{"formula": "Zr4NiPt3Ge4", "sg": "#6", "case": "[010] axis strained uniaxially by -3%", "xc": "r²SCAN", "maximum distance from Pt to its first-shell neighbors [Å]": 3.238, "mean transverse normal strain [%]": 1.010}
{"formula": "Pt7Ni4", "sg": "#2", "case": "-2% isotropic strain within the (010) plane", "xc": "GGA-PBEsol", "maximum distance from Pt to its first-shell neighbors [Å]": 2.809, "lattice strain perpendicular to the (010) planes [%]": 2.280}
{"formula": "Pt2Ni3B2", "sg": "#12", "case": "external pressure of 1.5 GPa", "xc": "r²SCAN", "maximum distance from Pt to its first-shell neighbors [Å]": 2.217, "ΔV/V [%]": -0.592}
{"formula": "PtPdGe2", "sg": "#31", "xc": "r²SCAN", "maximum distance from Pt to its first-shell neighbors [Å]": 3.007}
{"formula": "LaPtGa2", "sg": "#65", "case": "-3% isotropic strain within the (010) plane", "xc": "r²SCAN", "maximum distance from Pt to its first-shell neighbors [Å]": 2.999, "lattice strain perpendicular to the (010) planes [%]": 1.864}
{"formula": "Mn3Co2PtNi2", "sg": "#42", "case": "+1.2% isotropic strain within the (001) plane", "xc": "GGA-PBEsol", "remark": "doubtful", "maximum distance from Pt to its first-shell neighbors [Å]": 2.564, "lattice strain perpendicular to the (001) planes [%]": -1.151}
{"formula": "Ti3Pt3Ge2Si", "sg": "#44", "case": "+0.8% isotropic strain within the (001) plane", "xc": "r²SCAN", "maximum distance from Pt to its first-shell neighbors [Å]": 2.619, "lattice strain perpendicular to the (001) planes [%]": -0.937}
{"formula": "Mo3RuIrPt", "sg": "#38", "xc": "r²SCAN", "maximum distance from Pt to its first-shell neighbors [Å]": 2.845}
{"formula": "B19 VPt", "sg": "#51", "case": "[100] axis strained uniaxially by +1.2%", "xc": "r²SCAN", "maximum distance from Pt to its first-shell neighbors [Å]": 2.804, "mean transverse normal strain [%]": -0.316}
{"formula": "Ti3Co3NiPtAl2", "sg": "#8", "case": "[010] axis strained uniaxially by -1.2%", "xc": "r²SCAN", "maximum distance from Pt to its first-shell neighbors [Å]": 3.132, "mean transverse normal strain [%]": 0.406}
{"formula": "Zr3Pt2Si4", "sg": "#12", "case": "-0.75% isotropic strain within the (010) plane", "xc": "r²SCAN", "maximum distance from Pt to its first-shell neighbors [Å]": 2.596, "lattice strain perpendicular to the (010) planes [%]": 0.739}
{"formula": "Zr8Pt4Zn3Hg", "sg": "#71", "case": "+3% isotropic strain within the (001) plane", "xc": "r²SCAN", "maximum distance from Pt to its first-shell neighbors [Å]": 3.287, "lattice strain perpendicular to the (001) planes [%]": -3.193}
{"formula": "MnFePtNi5", "sg": "Amm2", "case": "+3% uniaxial strain along [100]", "xc": "GGA-PBEsol", "maximum distance from Pt to its first-shell neighbors [Å]": 2.602, "mean transverse normal strain [%]": -0.995}
{"formula": "Ti2Pt3", "sg": "#63", "case": "[001] axis strained uniaxially by +2.4%", "xc": "r²SCAN", "maximum distance from Pt to its first-shell neighbors [Å]": 3.143, "mean transverse normal strain [%]": -0.624}
{"formula": "LaPtAu2", "sg": "#15", "case": "external pressure of 3 GPa", "xc": "r²SCAN", "maximum distance from Pt to its first-shell neighbors [Å]": 3.084, "ΔV/V [%]": -2.465}
{"formula": "Ir7Pt", "sg": "#42", "case": "[001] axis strained uniaxially by +3%", "xc": "r²SCAN", "maximum distance from Pt to its first-shell neighbors [Å]": 2.806, "mean transverse normal strain [%]": -0.822}